| crystal | space group | functional | interband part of Im ε(ω) at a photon energy of 0.5 eV | interband part of Im ε(ω) at a photon energy of 0.75 eV | interband part of Im ε(ω) at a photon energy of 1 eV | interband part of Im ε(ω) at a photon energy of 1.25 eV | interband part of Im ε(ω) at a photon energy of 1.5 eV | interband part of Im ε(ω) at a photon energy of 2 eV |
|---|---|---|---|---|---|---|---|---|
| CuZr₂Sc | P4mm | r2SCAN | 88 | 61 | 52 | 39 | 27 | 19 |
| Ga₂In₄La₃ | C2/m | r2SCAN | 19 | 18 | 24 | 25 | 19 | 17 |